| Crystal | Space group | System | Theory | Remark | Result |
|---|---|---|---|---|---|
| Mg2Rh | P-62m | - | OFR2 | doubtful: it includes the strain energy of another functional's geometry | formation enthalpy -0.3 eV per atom |
| Hf4AuZn3 | Pmm2 | neutral Hf-on-Zn antisite (site 1 of 3), 32-atom cell | r²SCAN | - | average DOS within approximately ±0.4 eV of the Fermi level 0.809 states/eV per atom |